{"compound": "Ru(0001) + 8.9 O nm⁻² (terrace)", "system": "etch step *RuO2 + *O → RuO3(g) (the Ru is an adatom, and takes O from the terrace), surface unit cell of 1.01 nm²", "method": "rev-vdW-DF2//r2SCAN+rVV10", "remark": "not checked against measurements", "reaction barrier [eV]": 0.49, "reverse activation energy from the adsorbed products [eV]": 0.08, "Ea,overall (largest rise from any state to a later one, incl. desorption) [eV]": 3.70}
{"compound": "TiN (100), bare", "system": "reaction MoOCl4 → MoOCl3* + Cl* at a full inhibitor layer of acetylacetone (enol) (bound by Hacac → C5H7O2* + ½ H2; 3.4 per nm²), 1.78 nm² surface unit cell", "method": "rev-vdW-DF2//r2SCAN+rVV10", "remark": "not checked against measurements; its electronic state is in doubt; the adsorbed precursor is ionized, so this holds only at about one per cell", "activation barrier from the adsorbed state [eV]": 1.68}
{"compound": "bare tungsten(110)", "system": "reaction Mo(C6H6)2 → C12H11Mo* + H* (by C-H scission) at a full inhibitor layer of acetic acid (bound by AcOH → C2H3O2* + ½ H2; 7.4 per nm²), less one molecule per cell,, 1.48 nm² surface unit cell", "method": "optB88-vdW//r2SCAN+rVV10", "remark": "not checked against measurements; a higher saddle may lie on the way; a lower path may exist; a spectator ligand has slipped on or left its metal", "activation barrier from the adsorbed state [eV]": 4.46}
{"compound": "amorphous Al2O3 surface with an OH density of 7.2 nm⁻²", "system": "reaction Mo(C6H6)2 → Mo(C6H6)* + C6H6 at a full inhibitor layer of bis(dimethylamino)dimethylsilane (bound by SiMe2(NMe2)2 + H* → SiC4H12N* + C2H7N; 1.8 per nm²), less one molecule per cell,, 1.11 nm² surface unit cell", "method": "r2SCAN+rVV10", "remark": "not checked against measurements; from a constrained structure, not a true saddle; one patch of a glass that a learned potential made; the slab has a lower form; the true top may be higher", "activation barrier from the adsorbed state [eV]": 1.03}
{"compound": "amorphous SiO2 surface with an OH density of 4.1 nm⁻²", "system": "reaction C5H9O2* + H2O → tBuCOOH + OH* at a full inhibitor layer of pivalic acid (bound by tBuCOOH + OH* → C5H9O2* + H2O; 2.8 per nm²), 1.45 nm² surface unit cell", "method": "rev-vdW-DF2//r2SCAN+rVV10", "remark": "r2SCAN+rVV10 missed its lab check on layers' densities and losses; a higher saddle may lie on the way; one patch of a glass that a learned potential made; the slab has a lower form", "activation barrier from the adsorbed state [eV]": 0.73, "transition-state level, with the zero of energy at the separated reactants [eV]": 0.26}
{"compound": "Cu2O(100) surface bearing 5.6 bridging OH groups per nm², representing the native oxide of copper", "system": "reaction C6H11O* + H2O → C6H12O + OH* at a full inhibitor layer of 3-hexyne (bound by hexyne + H* → C6H11*; 2.8 per nm²), 1.43 nm² surface unit cell", "method": "r2SCAN+rVV10", "remark": "this method missed its lab check on layers' densities and losses; the adsorbed and transition states count from slightly different forms of the surface; the reference surface relaxed to a lower form", "activation barrier from the adsorbed state [eV]": 0.85}
{"compound": "biaxially strained (−3.0%) clean Si(001)-(2×1)", "system": "reaction SiH2Cl2(g) → SiH2Cl* + Cl* (dissociative adsorption; the two halves go to the two atoms of one dimer) at whichever two nearby dimer atoms give the lowest path (bare Si and bare Si), surface cell area 2.22 nm²", "method": "rev-vdW-DF2//r2SCAN+rVV10", "remark": "r2SCAN+rVV10 missed its lab check on barriers", "activation energy from the adsorbed state [eV]": 0.14, "ΔE‡ measured from the infinitely separated reactants [eV]": -0.29, "ΔE‡_rev [eV]": 1.84, "energetic span of the reaction path (largest rise from any state to a later one) [eV]": 0.14}
{"compound": "Si0.5Ge0.5(100)-(2×1), with one H on each dimer atom", "system": "etch step (*Si)Si(OH)3 + H2O(g) + H2O(g) → *SiH + H2O(g) + Si(OH)4(g) (H2O breaking the last Si-Si back bond, with a second H2O as the proton's relay; once the site has reacted with 2 H2O), at the Si that starts bonded to O at 1.63, O at 1.64, O at 1.65 and Si at 2.36 Å, whose 2.36 Å bond breaks, 1.22 nm² cell", "method": "r2SCAN+rVV10", "remark": "this method missed its lab check on barriers; one random arrangement of the alloy", "activation energy from the adsorbed state [eV]": 1.02, "transition-state energy minus the sum of the isolated reactant energies [eV]": -0.02}
{"compound": "clean antimony-terminated silicon (001) surface, 2×1", "system": "reaction In (adatom) + Sb (top layer) → In (top layer) + Sb (adatom) (an adatom's exchange into the top layer), surface cell area 2.36 nm²", "method": "RPBE//r2SCAN+rVV10", "remark": "not checked against measurements; its electronic state is in doubt", "energy barrier [eV]": 1.32, "backward barrier from an intermediate [eV]": 0.20}
{"compound": "adsorbate-free Ir(111)", "system": "etch step SF6(g) → 3 F (each on 1 Ir) + SF3 (near the surface, with no covalent bond to it), where the SF3 is held as a cation (SF6 breaking its S-F bond), surface unit cell of 1.02 nm²", "method": "rev-vdW-DF2//r2SCAN+rVV10", "remark": "not checked against measurements; a structure isn't fully relaxed", "activation energy from the adsorbed state [eV]": 0.55, "relative energy of the transition state, with the separated reactants as zero [eV]": 0.37, "activation barrier in the reverse direction [eV]": 1.88, "effective barrier, defined as the largest rise from any state to a later state [eV]": 0.55}
{"compound": "Nb(110) + 7.3 F nm⁻² (terrace)", "system": "etch step *NbF4 + *F → NbF5(g) (the Nb is an adatom, and takes F from the terrace), surface unit cell of 1.23 nm²", "method": "RPBE//r2SCAN+rVV10", "remark": "not checked against measurements; a higher saddle may lie on the way", "reaction barrier [eV]": 0.93, "reverse activation energy from the adsorbed products [eV]": -0.03, "Ea,overall (largest rise from any state to a later one, incl. desorption) [eV]": 1.67}
{"compound": "Au(111) + 7.7 F nm⁻² (terrace)", "system": "etch step *AuF2 + *F → AuF3(g) (the Au is an adatom, and takes F from the terrace), surface unit cell of 1.16 nm²", "method": "r2SCAN+rVV10", "remark": "not checked against measurements; a higher saddle may lie on the way; a lower path may exist; a structure isn't fully relaxed", "reaction barrier [eV]": 0.69, "reverse activation energy from the adsorbed products [eV]": 0.35}
{"compound": "a-Si3N4", "system": "reaction Si-N + H2S → Si-SH + H-N of one molecule with one Si-N bond, at the bond with the lowest TS energy found", "method": "r2SCAN+rVV10", "remark": "barely checked against measurements; a learned potential made the glass; probably about 0.2 eV too low, to judge by coupled cluster on molecules; the molecule may have easier ways to react; the molecule is no longer intact at the start", "activation barrier ΔE‡ referenced to the molecule's most stable precursor state at the bond [eV]": 0.42}
{"compound": "hydroxylated monoclinic ZrO2(-111), with 4.5 bridging OH per nm², carrying the product of MoCl5 → MoCl4* + Cl*", "system": "reaction MoCl4* + H2 → MoHCl3* + HCl, 1.33 nm² surface unit cell", "method": "HSE06-D3(BJ)//r2SCAN+rVV10", "remark": "not checked against measurements; an unconfirmed saddle; the precursor's own reaction is doubtful; the reference surface relaxed to a lower form", "activation barrier from the adsorbed state [eV]": 1.59, "transition-state level, with the zero of energy at the separated reactants [eV]": 1.43}
{"compound": "otherwise H-covered Ge(110)", "system": "reaction Sb(CH3)3(g) → Sb(CH3)2* + CH3* (dissociative adsorption) at two bonded surface atoms (bare Ge and bare Ge), 1.36 nm² cell", "method": "RPBE//r2SCAN+rVV10", "remark": "r2SCAN+rVV10 missed its lab check on barriers; a higher saddle may lie on the way", "activation energy from the adsorbed state [eV]": 1.60, "ΔE‡ measured from the infinitely separated reactants [eV]": 1.46, "ΔE‡_rev [eV]": 2.30}
{"compound": "amorphous Ta2O5 with 4.7 OH per nm²", "system": "reaction Ru(acac)3 → Ru(acac)2* + acac* (Ru(acac)3 = tris(acetylacetonato)ruthenium), 1.27 nm² cell", "method": "rev-vdW-DF2//r2SCAN+rVV10", "remark": "r2SCAN+rVV10 missed its lab check on barriers; a lower path may exist; crowded by its periodic images; one patch of a glass that a learned potential made; other bonds change too; the saddle may be that of another motion; the slab has a lower form", "activation barrier from the adsorbed state [eV]": 2.42, "transition-state level, with the zero of energy at the separated reactants [eV]": 0.75}
{"compound": "adsorbate-free Mo(110)", "system": "reaction CoCp(CO)2 → Co(C5H5)(CO)* + CO* (dissociative adsorption), surface cell area 1.12 nm²", "method": "RPBE//r2SCAN+rVV10", "remark": "r2SCAN+rVV10 missed its lab check on barriers", "activation energy from the adsorbed state [eV]": 0.13, "ΔE‡ measured from the infinitely separated reactants [eV]": -1.93, "ΔE‡_rev [eV]": 0.32}
{"compound": "a-Na2Si2O5", "system": "reaction Si-O + H2O → Si-OH + H-O of one molecule with one Si-O bond, site-averaged over 3 representative bonds", "method": "PBE0-D3(BJ) on r2SCAN+rVV10 geometries", "remark": "barely checked against measurements; a learned potential made the glass; probably about 0.2 eV too low, to judge by coupled cluster on molecules; the search is unsure in glasses with a metal; at some sites the attacked bond doesn't fully break; includes the molecule's move from another atom, where it may react more easily; at some sites a higher saddle may lie on the way", "activation barrier ΔE‡ referenced to the molecule's most stable precursor state at the bond [eV]": 1.52}
{"compound": "a-Si:H with 10 at.% H (H12Si108 model)", "system": "reaction Si-H + H2O → Si-OH + H2 of one molecule with one Si-H bond, at one 1.5 Å bond picked as typical, with the attacked Si bonded to 2 H and 2 Si, and the leaving H to 1 Si", "method": "rev-vdW-DF2 on r2SCAN+rVV10 geometries", "remark": "barely checked against measurements; a learned potential made the glass; probably about 0.2 eV too low, to judge by coupled cluster on molecules", "activation barrier ΔE‡ referenced to the molecule's most stable precursor state at the bond [eV]": 1.24}
{"compound": "amorphous HfO2 surface with an OH density of 6.7 nm⁻²", "system": "reaction O-H* + Ru(EtCp)2 → O-Ru(EtCp)* + EtCpH (Ru(EtCp)2 = bis(ethylcyclopentadienyl)ruthenium) at a full inhibitor layer of acetylacetone (enol) (bound by Hacac + OH* → C5H7O2* + H2O; 3.3 per nm²), less one molecule per cell,, 1.19 nm² surface unit cell", "method": "optB88-vdW//r2SCAN+rVV10", "remark": "not checked against measurements; a higher saddle may lie on the way; crowded by its periodic images; from a constrained structure, not a true saddle; one patch of a glass that a learned potential made", "activation barrier from the adsorbed state [eV]": 3.09}
{"compound": "otherwise H-passivated 4H-SiC(0001) surface with bilayer-high steps", "system": "reaction C2H4(g) → C2H4* (addition to dangling bonds; one C atom bonds to the bare site) at a bare C atom at a step's edge, neighbouring C capped by H, 2.62 nm² simulation cell", "method": "RPBE//r2SCAN+rVV10", "remark": "r2SCAN+rVV10 missed its lab check on barriers", "activation energy from the adsorbed state [eV]": 0.59, "ΔE‡ measured from the infinitely separated reactants [eV]": 0.72, "ΔE‡_rev [eV]": 0.43, "energetic span of the reaction path (largest rise from any state to a later one) [eV]": 0.72}
{"compound": "bare copper(111)", "system": "reaction C6H6N* + NH3 → aniline + NH2* at a full inhibitor layer of aniline (bound by aniline → C6H6N* + ½ H2; 5.4 per nm²), 1.48 nm² surface unit cell", "method": "RPBE//r2SCAN+rVV10", "remark": "r2SCAN+rVV10 missed its lab check on layers' densities and losses; the reference surface relaxed to a lower form", "activation barrier from the adsorbed state [eV]": 0.31, "transition-state level, with the zero of energy at the separated reactants [eV]": 1.19, "reaction energy with the products still adsorbed, referenced to the separated reactants [eV]": -0.16, "reaction energy including product desorption, relative to the separated reactants [eV]": -1.54, "gaseous product desorption energy [eV]": -1.38}
{"compound": "LaF3 surface with (0001) orientation", "system": "ligand transfer F* + Hhfac → hfac* + HF, which hands hfac to a top La atom (originally bonded to 9 F), surface unit cell of 1.33 nm²", "method": "HSE06-D3(BJ)//r2SCAN+rVV10", "remark": "r2SCAN+rVV10 missed its lab check on barriers; the barrier may be largely the molecule's release from another site; the saddle may be that of another motion", "activation energy from the adsorbed state [eV]": 0.78, "relative energy of the transition state, with the separated reactants as zero [eV]": -0.29, "reverse activation energy from the adsorbed products [eV]": 0.02}